Compound & Space group & System & Method & Magnetic moment [Bohr magnetons per atom] \\
\hline
(100)-oriented CaCo$_2$P$_2$ surface & I4/mmm & 3.8 Å thick film & r²SCAN & 0.30 \\
MoNi & - & (001)-oriented film, approximately 11 Å in thickness, {001}-oriented in the parent tetragonal frame, tungsten in place of the outermost molybdenum & r²SCAN & 0.41 \\
AlSe$_2$Te$_2$V & Pm & - & PBE+D3(BJ) & 0.17 \\
iron monoaluminide (FeAl) & Pm$\bar{3}$m & (110) face, 10.3 Å thick film & GGA-PBEsol & 0.61 \\